Calculated properties

Within LAK on r²SCAN geometries, an O atom (bonded to 2 In and 1 Ga; 3.73 Å from the defect) at an O vacancy (charge 0; the missing O was bonded to 4 In; nearest metals In at 1.8 Å, In at 2.0 Å, In at 2.4 Å, In at 2.6 Å and In at 3.3 Å) in a-InGaO (In:Ga = 3:1) (remark: such values missed their lab check; a learned potential made the glass; it may ionize in a larger cell) is found to have a ¹⁷O quadrupole coupling constant (C_Q) of 4.91 MHz.
An O atom (bonded to 3 In and 1 Ga at 1.98 to 2.19 Å) in amorphous In-Ga oxide (In:Ga = 2:1) (defect-free, quenched sample 5) was studied in LAK on r²SCAN geometries (remark: such values missed their lab check; a learned potential made the glass), where its ¹⁷O quadrupole coupling constant (C_Q) equals -2.06 MHz.
An O atom (bonded to 1 In and 3 Zn; 3.94 Å from the defect) at interstitial H (charge +1; as a hydroxyl; nearest metals Zn at 2.4 Å, Zn at 2.5 Å, Zn at 2.5 Å, Zn at 2.7 Å and In at 3.2 Å) in amorphous In-Ga-Zn oxide (In:Ga:Zn = 1:1:4) was studied in HSE06 on r²SCAN geometries (remark: such values missed their lab check; a learned potential made the glass), where its ¹⁷O quadrupole coupling constant (C_Q) equals -3.51 MHz.
An O atom (bonded to 2 Ga and 1 Zn at 1.80 to 1.98 Å) in amorphous In-Ga-Zn-O (In:Ga:Zn = 1:4:1) (sample 3, generated by quenching, no defect introduced) was studied in r²SCAN with semicore states (remark: such values missed their lab check; a learned potential made the glass), where its ¹⁷O quadrupole coupling constant (C_Q) equals -4.89 MHz.
Within HSE06 on r²SCAN geometries, an O atom (bonded to 1 Ga and 2 Zn; 2.95 Å from the defect) at interstitial H (charge -1; as a hydroxyl; nearest metals Zn at 2.5 Å, Ga at 2.5 Å, Zn at 2.6 Å, Ga at 2.7 Å and Zn at 2.8 Å) in a-GaZnO (Ga:Zn = 1:2) (remark: such values missed their lab check; a learned potential made the glass; it may ionize in a larger cell; metals trap two of the electrons, and in HSE06 such forms are almost never as stable as charge +1; the sign means little, as η is near 1) is found to have a ¹⁷O quadrupole coupling constant (C_Q) of -4.01 MHz.
Within r2SCAN meta-GGA, an O atom (bonded to 2 Ga and 1 Zn; 3.26 Å from the defect) at interstitial H (charge +1; as a hydroxyl; nearest metals Ga at 2.4 Å, Ga at 2.4 Å, Ga at 2.8 Å, Ga at 3.0 Å and Ga at 3.1 Å) in a-GaZnO (Ga:Zn = 5:1) (remark: such values missed their lab check; a learned potential made the glass) is found to have a ¹⁷O quadrupole coupling constant (C_Q) of 4.42 MHz and a quadrupole asymmetry parameter η of 0.80.
An O atom (neighbours Ga at 1.85 Å (which has 4 O), Ga at 1.87 Å (4 O), Ga at 2.01 Å (5 O); 1.96 Å from the defect) at an O vacancy with one H 3.4 Å away (charge +1; as H on metal; the missing O was bonded to 1 In and 3 Ga; the metals nearest to the vacant site are Ga at 1.8 Å, Ga at 2.0 Å, Ga at 2.2 Å, In at 2.7 Å and Ga at 3.3 Å) in amorphous In-Ga oxide (In:Ga = 1:2) was studied in r2SCAN meta-GGA (remark: such values missed their lab check; a learned potential made the glass), where its ¹⁷O quadrupole coupling constant (C_Q) equals 6.32 MHz and its quadrupole asymmetry parameter η equals 0.21.
An O atom (bonded to 2 Ga and 1 Zn; 3.26 Å from the defect) at an O vacancy (charge 0; the missing O was bonded to 3 Ga; nearest metals Ga at 1.3 Å, Ga at 1.8 Å, Ga at 2.9 Å, Zn at 3.4 Å and Ga at 3.5 Å) in a-GaZnO (Ga:Zn = 2:1) was studied in HSE06 on r²SCAN geometries (remark: such values missed their lab check; a learned potential made the glass; includes a lasting rearrangement of the glass), where its ¹⁷O quadrupole coupling constant (C_Q) equals 5.70 MHz.